r²SCAN+rVV10 run on Si2Cl6 adsorbate on a bare α-Al2O3(0001) slab, 0.73 intact molecules per nm² (remark: at best metastable, as a reacted form is lower in r2SCAN+rVV10) finished: shortest interfacial Cl-Al bond, adsorbate Cl to substrate Al = 2.50 Å, largest Δr(Si–Cl) upon adsorption = 0.054 Å, largest change in Si–Si bond distance upon adsorption = 0.043 Å
rev-vdW-DF2 run on Al(C2H5)3Cl adsorbed on the Al-terminated θ-CuAl2(001) surface finished: nearest-neighbour Cl_ads–Al_surf distance = 2.34 Å, max. Al-C bond length (adsorbate) = 2.04 Å, longest carbon-carbon bond length in the adsorbate = 1.54 Å, aluminum–chlorine bond length in the adsorbate = 2.41 Å
rev-vdW-DF2 run on AlCl4 adsorbed on Al/Ni-terminated NiAl(110) finished: nearest-neighbour Cl_ads–Al_surf distance = 2.52 Å, max. Al-Cl bond length (adsorbate) = 2.22 Å